Simulation summary

With hybrid DFT (HSE06), we obtain for a (110) surface slab of tungsten ruthenium silicide WRu₂Si (about 8 Å thick (on the ordered crystal's own axes), with Co for the outermost Ru) a work function Φ of 4.54 eV.

Calculations on Pb₆SSe₃Te₂ (#12) with PET-OMat-S (machine-learned potential) yield a polycrystalline shear modulus in the Voigt-Reuss-Hill approximation of 21.14 GPa, a polycrystalline Young's modulus (Hill) of 54.20 GPa and a polycrystalline Poisson's ratio ν (Hill average) of 0.282.

With DFT (r2SCAN), we obtain for a neutral Pt vacancy defect (next to 8 Al, 1 Ni and 5 Pt) in IrPt₂Ni₃Al₆ intermetallic (#99) (48-atom cell) (remark: doubtful: a reported test of magnetic order or of stability may not show what is said of it) an average DOS within approximately ±0.4 eV of the Fermi level of 0.358 states/eV per atom.

With DFT (PBEsol), we obtain for a (010)-oriented surface of thallium mercury chloride TlHgCl₃ (#62) (6.4 Å film) a mean NN distance of 2.581 Å, a film thickness (nucleus to nucleus) of 6.090 Å and a shortest interatomic distance of 2.322 Å.